First-principles data

compound  system  functional  remark  principal ¹¹⁹Sn hyperfine value (smallest in size) [MHz]  principal ¹¹⁹Sn hyperfine value (middle in size) [MHz]  principal ¹¹⁹Sn hyperfine value (largest in size) [MHz]
cassiterite (SnO$_2$)  Ga-Al pair (Ga$_{Sn}$–Al$_{Sn}$), charge -1, spin 1/2, about Cs symmetry, nucleus: Sn with 6 O at 2.06 to 2.09 Å, 4.75 Å from the atom with the most spin  hybrid DFT (HSE06)  the isotropic part lacks core polarization  14.9  14.9  16.3